- Ge2SSe3 [C2], As substituting for Se (site 1 of 2), 4.17% As: r2SCAN net spin moment of the cell 1 μB, largest spin moment on one atom 0.345 μB
- Pb4Se3S [Pm-3m], In substituting for Pb (next to 6 Se), 1 in 16: RPBE (remark: doubtful) net spin moment of the cell 0.407 μB, largest spin moment on one atom 0.089 μB
- rhombohedral AlGaO3 [R32], zinc substitutional on aluminum (ZnAl), doped with 25% zinc: TASK net spin moment of the cell 1 μB, largest spin moment on one atom 0.118 μB
- rhombohedral B6N5P [R3], neutral vacancy on the boron sublattice (VB) (site 4 of 4), calculated in a cell of 48 atoms: r2SCAN net spin moment of the cell 3 μB, largest spin moment on one atom 0.374 μB
- SiGe5N8 [Pm], Al substituting for Ge (site 5 of 5), 1 in 10: r2SCAN (remark: doubtful) net spin moment of the cell 0.458 μB, largest spin moment on one atom 0.227 μB
- WMoS2Se2 [P3m1], neutral S vacancy (site 2 of 4), 36-atom cell: PBE net spin moment of the cell 0.000 μB, largest spin moment on one atom 0.000 μB
- marcasite-type P2Ru, manganese substitutional on ruthenium (MnRu), 1 in every 8 substituted: r2SCAN+rVV10 net spin moment of the cell 1 μB, largest spin moment on one atom 1.201 μB
- La2Ti2O7 [Cmc21], V substituting for Ti (site 2 of 2), 1 in 8: r2SCAN+D3(BJ)-ATM net spin moment of the cell 1 μB, largest spin moment on one atom 0.682 μB